Calculated properties

r2SCAN run on Hf₃Si₅/Si (1/3 Al in plane 2, doping 3 × 10²⁰ cm⁻³) finished: electron barrier height = 0.199 eV, depth of the electron chemical potential in the slab's own bands = 0.00 eV, common logarithm of the p-contact specific contact resistance = -8.42 Ω cm²
PBE run on CoSi₂–Si junction (type B, doping density N = 2 × 10²⁰ cm⁻³) finished: electron barrier height = 0.385 eV, work per unit area to separate the interface into two free surfaces = 2.79 J/m2, depth of the electron chemical potential in the slab's own bands = 0.00 eV, common logarithm of the p-contact specific contact resistance = -8.79 Ω cm²
PBE run on Al–Si(110) contact with 3 ML of GaP inserted at the interface finished: electron barrier height = 0.896 eV, log10 of the midgap density of states = 13.24 per eV and cm², work per unit area to separate the interface into two free surfaces = 1.77 J/m2
r2SCAN run on Sc3Si5 on Si, doped to 3 × 10²⁰ cm⁻³ finished: electron barrier height = 0.0390 eV, depth of the electron chemical potential in the slab's own bands = 0.00 eV, log10 of the n-type specific contact resistivity = -9.37 Ω cm²